V7Rh (No. 139), Cr_V center (next to 1 Rh and 13 V), 1/28 substitution
functional: DFT-PBEsol
DOS near E_F (about ±0.4 eV): 0.934 states/eV per atom

Sc6As2S (C2/m), (010) surface, 5.6 Å film
functional: BEEF-vdW
calculated band gap: 0.0 eV

Ni4Au2Sn7 (100) (No. 12), 6.6 Å thick
functional: WC
DOS near E_F (about ±0.2 eV): 0.635 states/eV per atom

MgHgS2 (010) (No. 26), 7.0 Å thick
functional: DFT-HSE06
calculated band gap: 2.7 eV

Ru6IrAg (No. 123), Pt_Ag center, 1/4 substitution
functional: r2SCAN+SOC
ΔE_sub: -2.2 eV

NbNiSn (No. 216)
functional: HISS
DOS near E_F (about ±0.4 eV): 0.673 states/eV per atom

rock-salt ZrC (No. 225), Mo_Zr center, 1/16 substitution
functional: DFT-HSE06
DOS near E_F (about ±0.4 eV): 0.164 states/eV per atom

YNi2Ge (P63/mmc)
functional: DFT-r2SCAN
volume per atom: 16 Å3/atom

PbSn2HgTe4 (No. 10), In_Sn center (site 2 of 2), dopant: In, 12.5%
functional: DFT-HSE06
DOS near E_F (about ±0.4 eV): 0.249 states/eV per atom

CrMn2Al (No. 123), neutral V_Mn center, 32-atom host supercell
functional: DFT-PBEsol
remark: doubtful
DOS near E_F (about ±0.4 eV): 0.872 states/eV per atom
spin polarization near the Fermi level: -42.58 %
total spin magnetic moment of the cell: 7.257 μB
highest spin moment of any atom: 1.269 μB

La2Pt6Ga (No. 12)
functional: DFT (LDA)
DOS near E_F (about ±0.4 eV): 0.386 states/eV per atom

Hf4GaSnN2 (No. 187), Ta_Hf center (site 2 of 2), 1/16 substitution
functional: SevenNet-l3i5 (machine-learned potential)
ΔE_sub: 1.1 eV

Sc3CoAl3Sn2 (P-62m)
functional: r2SCAN+rVV10
calculated band gap: 0.0 eV

V2PdAgS4 (No. 164)
functional: DFT-r2SCAN
volume per atom: 17 Å3/atom

FeAlGe (No. 131)
functional: SevenNet-0 (machine-learned potential)
E_form: -0.3 eV/atom

GeI2 (No. 186), 2D form, 1L nanosheet
functional: DFT (LDA)
harmonic average of the effective mass of holes over crystal directions: 0.712 m₀

ScZn2Ga2 (No. 139), Al_Ga center, 1/10 substitution
functional: GAM
DOS near E_F (about ±0.4 eV): 0.287 states/eV per atom

Ag3AsS4 (Pmn21), (100) surface, 7.7 Å film
functional: HISS
calculated direct band gap: 3.208 eV

Zr4CuSe4S4 (001) (No. 216), 5.2 Å thick
functional: DFT-HSE06
remark: doubtful: it includes the strain energy of another functional's geometry
E_surf: 0.5 J m-2

CaLa2ThN4 (100) (No. 139), 10.2 Å thick
functional: DFT-r2SCAN
electron affinity χ: 1.4 eV

LaRh6Se8 (No. 148), P_Se center (3-fold site), 1/16 substitution
functional: DFT-PBEsol
DOS near E_F (about ±0.4 eV): 0.477 states/eV per atom

Ga2Al2AsSb3 (No. 25)
functional: DFT-r2SCAN
unit-cell edge length a: 4.277 Å
cell length b: 8.544 Å
lattice parameter c: 6.018 Å

AgSnCl3 (10-10) (No. 148), 4.1 Å thick
functional: HSE12
electron affinity χ: 2.5 eV

La12PdAuIn4 (No. 189)
functional: DFT-HSE06
calculated band gap: 0.0 eV